Compound	Symmetry	Theory	Lowest optical phonon frequency at Γ (imaginary shown as negative) [cm⁻¹]
Zn3Al	I4/mmm	PET-OMAD-S (machine-learned potential)	107.7